Simulation summary

[rev-vdW-DF2] O2 adsorbed on Ru(0001) (remark: some starts fell apart, so it may be short-lived): nearest-neighbour O_ads–Ru_surf distance = 2.14 angstrom, length of the O–O bond in the adsorbed state = 1.32 angstrom